Crystal; Case; Theory; 2-atom average of the Hf net atomic charge (Bader) at 3.7 Å from the defect center [e]; Bader partial charge q on one hafnium atom lying 3.8 Å from the defect center [e]; Bader partial charge q on one oxygen atom lying 4.4 Å from the defect center [e]
baddeleyite-type hafnium oxide; tantalum replacing hafnium paired with hydrogen at an interstitial site, charge state 0; r2SCAN; 2.65; 2.65; -1.35